Calculated properties

When Hf2TiNb4C5 (P-3m1) is calculated with DFT-r2SCAN, the bulk modulus B$_0$ is 236 GPa.
We ran r²SCAN+U on Ni10Ge3O16 (R-3m) and found that its theoretical smallest direct gap is 3.18 eV.
We ran DFT-r2SCAN on LuAlO3 (Pnma) and found that its theoretical bandgap energy is 6.74 eV.
We ran DFT-r2SCAN on M-type lutetium orthotantalate and found that its modulus of elasticity in shear is 79 GPa and its Young's modulus E is 207 GPa.
When ThHfO$_4$ (C2/c) is calculated with r²SCAN+rVV10, the total magnetic moment per atom is 0.00 μB/atom.
We ran DFT-r2SCAN on the (0001) facet of Rb$_2$Zr$_6$O$_6$N$_3$ (P6$_3$/mcm) and found that its surface energy per unit area is 0.24 J/m².
We ran the study of adsorption in HSE06+D4 (starting from r²SCAN's structures) on the (110) facet of LiCuZnSiS$_4$ (I$\bar{4}$) (slab: large) and found that its CO adsorption energy (HSE06+D4) is -0.84 eV.
We ran r²SCAN+rVV10 on Ba2W3S8 (P321) and found that its modulus of elasticity in shear is 24 GPa and its Young's modulus E is 60 GPa.
When Hf$_3$TaNi$_4$InSn$_3$ (P$\bar{4}$m2) is calculated with DFT-r2SCAN, the density ρ is 10.70 g/cc, the ΔE vs. competing phases is 34 meV atom⁻¹ and the cohesive energy is 5.35 eV atom⁻¹.
We ran DFT-r2SCAN on Al2Ru2CoTi (P3m1) (remark: the magnetic order is undecided) and found that its largest atom-resolved magnetic moment is 0.42 μB, its J$_s$ is 0.02 T, its Fermi-level spin polarization magnitude is 9 % and its energy advantage of parallel spin alignment over the best alternative arrangement is 3 meV per magnetic atom.
When ZnBeGeSiN$_4$ (Pc) is calculated with DFT-HSE06, the theoretical smallest direct gap is 5.11 eV, the bandgap calculated with spin–orbit coupling (SOC) is 5.02 eV, the density ρ is 4.94 g/cc and the ΔE vs. competing phases is 27 meV atom⁻¹.
We ran DFT-r2SCAN on the (3$\bar{2}$$\bar{1}$2) facet of K$_4$Bi$_3$SbO$_{12}$ (R3) (remark: may be polar) and found that its surface energy per unit area is 0.77 J/m².
When ZnGa$_2$GeP$_4$ (I$\bar{4}$2m) is calculated with DFT-HSE06, the theoretical bandgap energy is 2.09 eV.
When MgFeSi2N4 (P21) is calculated with DFT-r2SCAN, the largest atom-resolved magnetic moment is 3.13 μB, the J$_s$ is 0.00 T and the energy advantage of parallel spin alignment over the best alternative arrangement is -83 meV per magnetic atom.
When AgBa3N (Pm-3m) is calculated with DFT-PBEsol, the modulus of elasticity in shear is 15 GPa and the Young's modulus E is 40 GPa.
We ran DFT-r2SCAN on LiAlO2 (Pna21) and found that its bulk modulus B$_0$ is 100 GPa.
We ran DFT-r2SCAN on Zn$_3$ScN$_3$ (P$\bar{3}$m1) and found that its formation energy per atom is -0.59 eV atom⁻¹.
When Bi(HSeO$_3$)(SeO$_3$) (Cc) is calculated with r²SCAN+rVV10, the formation energy per atom is -1.02 eV atom⁻¹.
We ran DFT-r2SCAN on the (001) facet of Hf$_4$MoGe$_3$ (I4/mcm) and found that its surface energy per unit area is 1.90 J/m².
We ran DFT-r2SCAN on the (010) facet of zirconium titanate (P2) and found that its surface energy per unit area is 1.11 J/m².
We ran DFT-PBEsol on V$_2$RuB$_2$ (Pmmn) and found that its bulk modulus B$_0$ is 293 GPa.
When Th5BaN6 (C2/m) is calculated with DFT-r2SCAN, the bulk modulus B$_0$ is 153 GPa.
We ran DFT-r2SCAN on LiMg$_3$Ga$_3$Te$_8$ (Pc) and found that its modulus of elasticity in shear is 14 GPa and its Young's modulus E is 37 GPa.
When Y$_3$Bi$_5$O$_8$I$_8$ (Cmm2) is calculated with r²SCAN+rVV10, the total magnetic moment per atom is 0.00 μB/atom.
When Ca$_8$AlV$_3$O$_{16}$ (P$\bar{1}$) is calculated with r²SCAN+U, the bulk modulus B$_0$ is 145 GPa.
We ran DFT-r2SCAN on BaCaH$_4$ (P2$_1$/m) and found that its total magnetic moment per atom is 0.00 μB/atom.
When the (11$\bar{2}$0) facet of W$_2$Cr$_3$Ga (P$\bar{3}$m1) is calculated with DFT-r2SCAN, the work function φ is 4.63 eV.
When the (100) facet of Fe$_5$Co$_9$NiSi$_5$ (P2$_1$) is calculated with DFT-r2SCAN (remark: on (100), O next to Co and Fe, H to Co, Fe and Ni), the final-state energy for H$_2$O dissociation onto adjacent sites (r2SCAN) is -0.72 eV.
When Ca3ZnO4 (P63mc) is calculated with DFT-r2SCAN, the density ρ is 3.83 g/cc, the ΔE vs. competing phases is 74 meV atom⁻¹ and the cohesive energy is 5.13 eV atom⁻¹.
Experimentally, HfO2 (phase not stated) has a formation enthalpy of -271 kcal/mol (298 K). We ran r²SCAN+U on rutile HfO2 (P42/mnm) and found that its formation energy per atom is -3.86 eV atom⁻¹.
When CuPdO$_2$ (Pmmm) is calculated with DFT-r2SCAN, the largest atom-resolved magnetic moment is 0.56 μB, the J$_s$ is 0.00 T, the Fermi-level spin polarization magnitude is 0.00 % and the energy advantage of parallel spin alignment over the best alternative arrangement is -30 meV per magnetic atom.
We ran DFT-HSE06 on Sn$_5$O$_6$ (P$\bar{1}$) and found that its theoretical bandgap energy is 2.30 eV.